With LAK, we obtain for MnGaAl in P42/mmc (remark: doubtful: it includes the strain energy of another functional's geometry) a formation energy of 0.0 eV/atom.